First-principles data

GeS₂Sb₂Te₂ (Imm2, No. 44) was studied in r²SCAN, where its unit-cell parameter a equals 5.638 Å, its unit-cell edge length b equals 6.023 Å, its unit-cell parameter c equals 11.85 Å, its density ρ equals 5.244 g/cm^3 and its nearest-neighbor distance averaged over all atoms equals 2.583 Å.